| formula | case | method | remark | segregation energy from the same defect in bulk TiSi2 (negative if bound) [eV] |
|---|---|---|---|---|
| diffusion of the interstitial H along the coincidence interface of C54 TiSi2(001) with two sheets of graphene | matched at 1:4 surface cells, rotated by 0.1°, graphene strained by -2.8% and -3.4%, with a the shortest axis and c the longest | RPBE+D4 | the same calculation in r2SCAN missed its lab check; an idealized interface | -0.62 |